Simulation summary

- rhombohedral LaNaSe2 in R-3m, (10-10) facet, 12.5 Å thick film: LDA (remark: doubtful: it includes the strain energy of another functional's geometry) surface energy per unit area 0.9 J m-2
- monoclinic BaNaBO3 in C2/m, nitrogen on the oxygen site (site 1 of 2), 1 out of 24: TM total spin moment per cell 1.001 Bohr magnetons, maximum site-projected spin moment 0.539 Bohr magnetons
- SrRhPF in P4/nmm, Sb substituting for P, 1 in 8: PBEsol substitution energy E_sub 1.0 eV
- monoclinic ordered Mg0.2Hg0.6Zn0.2Te in Cm, iodine on the tellurium site (site 3 of 5), 1 out of 15: HSE06 (remark: doubtful: it includes the strain energy of another functional's geometry) substitution energy E_sub 0.8 eV
- trigonal ordered Ga0.5Al0.5As in P-3m1, (11-20) facet, 11.2 Å thick film: LDA computed band-gap energy 0.0 eV
- monoclinic Ga2InP2Sb in Cm, neutral phosphorus vacancy (next to 2 Ga and 2 In), 36-atom supercell: r2SCAN average displacement of first-nearest-neighbor atoms away from the defect site -0.157 Å, largest atomic shift in the host crystal 0.470 Å
- LaFI2, bismuth on the lanthanum site in a sheet, 1 out of 9: PET-OMat-S+D3(BJ) (machine-learned potential) substitution energy E_sub 5.4 eV
- tetragonal Cu8Se in I4/mmm, (100) facet, 3.9 Å thick film: PBEsol (remark: doubtful) DOS near E_F (about ±0.2 eV) 0.365 states/eV per atom
- tetragonal Al2GaZr in I4/mmm, neutral antisite aluminum on the zirconium sublattice, relative to the pure elements, supercell of 36 atoms: PBEsol energy of formation 2.9 eV
- Bi2InO4F in C2/m, (010) surface, 6.8 Å film: vdW-DF-cx EA 3.8 eV
- Sr2TiPd3As4 in P-4m2: PET-OMat-S (machine-learned potential) elastic modulus C44 31.30 GPa, Poisson's ratio (Hill) 0.354
- cubic MnCs2Br6 in Fm-3m, niobium on the manganese site, 1 out of 4: PBEsol+DMFT largest persistent d-electron local moment in the paramagnet 3.522 Bohr magnetons, highest instantaneous on-site magnetic moment of the d electrons 3.709 Bohr magnetons
- tetragonal SnGa2MgAs4 in I-42m, thallium on the gallium site, 1 out of 8: PBEsol substitution energy E_sub 0.9 eV
- monoclinic Sn2K2S5 in C2/c, neutral sulfur vacancy (site 1 of 3), relative to the pure elements, supercell of 36 atoms: PET-MAD-S 1.6 (machine-learned potential) energy of formation 2.3 eV
- monoclinic ordered Ga0.5Al0.5P0.5Sb0.5 in Cm: r2SCAN formation energy -0.4 eV per atom
- tetragonal Pd9TiMg2 in P4/mmm, neutral antisite palladium on the magnesium sublattice, 48-atom supercell: r2SCAN DOS near E_F (about ±0.4 eV) 0.790 states/eV per atom
- trigonal BiMnCsCl6 in P312, (11-20) facet, 6.8 Å thick film: HISS (remark: doubtful: it includes the strain energy of another functional's geometry) surface energy per unit area 0.1 J m-2
- Mg2Sc3Ag in P4/mmm: r2SCAN DOS near E_F (about ±0.4 eV) 0.943 states/eV per atom
- hexagonal Co in P6/mmm, (10-11) facet, 9.8 Å thick film: LDA DOS near E_F (about ±0.2 eV) 1.128 states/eV per atom, spin polarisation near the Fermi level -70.45 %, maximum site-projected spin moment 1.790 Bohr magnetons
- CoPt3Ni2 in Cmmm, (010) surface, 11.4 Å film: PBEsol surface energy per unit area 2.5 J m-2
- ScI3, titanium on the scandium site in a sheet, 1 out of 8: r2SCAN+D3(BJ)-ATM EA 4.7 eV
- rhombohedral ordered In0.6Ga0.4P0.8Sb0.2 in R3m, (11-20) facet, 4.1 Å thick film: PBEsol+D3 EA 3.6 eV
- CdHgTe2 in P3m1, Bi substituting for Te (site 4 of 6), 1 in 24: HSE06 computed occupied-unoccupied gap 0.000 eV
- tetragonal Ga6AuCa in P4/mmm, lithium on the gold site, 1 out of 4: HISS DOS near E_F (about ±0.4 eV) 0.229 states/eV per atom